Simulation summary

## (112)-oriented SnSr₂ surface (Pnma, orthorhombic)
r2SCAN meta-GGA results
E_surf: 0.6 J m-2

## HfTa3Ga2 (Fmm2), (110) surface
r2SCAN meta-GGA results
E_surf: 2.4 J m-2